First-principles data

With PBEsol, we obtain for monoclinic Ba2Au2Sn in C2/c, #15 a θD from elastic constants of 156.0 K.
With r2SCAN, we obtain for black orthorhombic CsPbI3 a θD from elastic constants of 102.0 K.
With PBEsol, we obtain for rhombohedral AgInSe2 in R-3m, #166 a θD from elastic constants of 194.4 K. Experimentally, AgInSe2 (chalcopyrite, I-42d) has a Debye temperature of 138 K (single crystal).
Calculations on orthorhombic PtNi7B4 in Cmm2, #35 with PBEsol yield a θD from elastic constants of 487.4 K.
Calculations on monoclinic Ni2CuTe6 in C2/m, #12 with rVV10 yield a θD from elastic constants of 193.4 K.
With r2SCAN, we obtain for monoclinic V3Hf2Ta3C8 in P2/m, #10 a θD from elastic constants of 659.8 K.
Calculations on orthorhombic Ni5Al6 in Immm, #71 with PBEsol yield a θD from elastic constants of 538.6 K.
With HSE06, we obtain for tetragonal GdAgOS in P4/nmm, #129 a θD from elastic constants of 281.3 K.
With GFN1-xTB (tight binding), we obtain for orthorhombic Ga4PAs3 in Amm2, #38 a θD from elastic constants of 295.3 K.
Calculations on monoclinic In3BAs4 in Cm, #8 with r2SCAN yield a θD from elastic constants of 269.1 K.
Calculations on Cd3STe2 in Imm2 with r2SCAN yield a θD from elastic constants of 176.2 K.
Calculations on tetragonal SrTe3 in P-421m, #113 with PBEsol yield a θD from elastic constants of 194.1 K.
Calculations on CdHgSe2 in P4/mmm (on the lattice of CdHgS2) with r2SCAN yield a θD from elastic constants of 239.0 K.
With r2SCAN, we obtain for rhombohedral Be2Zn5S7 in R3m, #160 a θD from elastic constants of 414.2 K.
With PBEsol, we obtain for CaSn2Te3 in Immm a θD from elastic constants of 219.6 K.
Calculations on monoclinic Y2GaAlN4 in C2/m, #12 with r2SCAN yield a θD from elastic constants of 525.7 K.